Computed values

* Eu2 O6 S1 (C2/c), neutral O vacancy (site 3 of 3), 36-atom host supercell, chemical potentials taken from the elemental phases: MACE-MPA-0 (machine-learned potential) E$_{form}$ 1.33 eV
* MgHf4In5 (P4/mmm), (101) surface, 12.2 Å film: r2SCAN meta-GGA mean nearest-neighbour distance 3.021 Å, separation of the film's two opposite outermost atomic planes 11.39 Å, shortest interatomic distance 2.912 Å
* Cl3 Cu1 Rb1 (I4/mcm), (100) slab, d$_{slab}$ = 14.1 Å: r2SCAN meta-GGA (remark: doubtful: the k-mesh, or the interpolation on it, may be too coarse) near-Fermi-level density of states (DOS, window half-width ≈ 0.2 eV) 0.123 states/eV per atom
* PuIn (P4/mmm), (110) surface, 11.0 Å film: DFT-LDA near-Fermi-level density of states (DOS, window half-width ≈ 0.2 eV) 3.079 states/eV per atom, spin polarization around the Fermi energy 80.60 %, highest spin magnetic moment among all atomic sites 5.060 μ_B
* TaAs2 (I4/mmm), (001) surface, 8.5 Å film: r2SCAN meta-GGA near-Fermi-level density of states (DOS, window half-width ≈ 0.2 eV) 0.487 states/eV per atom
* Ag2 Cd1 I4 (I$\bar{4}$2m): HSE06 hybrid DFT harmonic mean of the directional hole effective masses 0.621 m_0
* Au2 Bi3 In1 Pd10 (Pmmm): DFT (PBEsol) atomic volume 17.0 A^3/atom
* Mg2 Se4 Te1 Zn3 (R3m), neutral Te on the Se site (site 4 of 4), 40 atoms/cell: HSE06 hybrid DFT computed largest E$_g$ near the Fermi energy 1.611 eV, computed occupied-unoccupied gap 1.611 eV
* La2OS2, (010) film, about 8 Å thick (on the ordered crystal's own axes), with Se for the outermost S: DFT (PBEsol) EA 3.22 eV
* Y3Ir2Ga9 (C2/m), neutral O interstitial, 28-atom cell, from the pure elements: HSE06 hybrid DFT (remark: doubtful: it includes the strain energy of another functional's geometry) E$_{form}$ -2.04 eV
* Ge3 Si8 Sn5 (P1), neutral Ge vacancy (next to 1 Si and 3 Sn), 32-atom host supercell, chemical potentials taken from the elemental phases: HSE06 hybrid DFT (remark: doubtful: it includes the strain energy of another functional's geometry) E$_{form}$ 2.29 eV
* Sb2 Se1 Te2 (P2$_1$/m), 2D sheet, 1 layer thick: HSE12s EA 4.33 eV
* Al1 As3 Ga5 N3 (P31m): DFT (PBEsol) formation enthalpy -0.18 eV atom⁻¹
* C2 N4 Si1 (Pn$\bar{3}$m), Ru incorporated on the Si sublattice, site fraction 1/8: DD-RSH-CAM (remark: doubtful) computed largest E$_g$ near the Fermi energy 4.761 eV
* zircon-type BiVO$_4$, S incorporated on the O sublattice, site fraction 1/24: HSE06 hybrid DFT substitution energy E$_{sub}$ 2.94 eV
* Au2 La3 Rh7 (C2/m), neutral Rh vacancy (7-fold site), 36-atom host supercell, chemical potentials taken from the elemental phases: r2SCAN+D3(BJ) E$_{form}$ 1.51 eV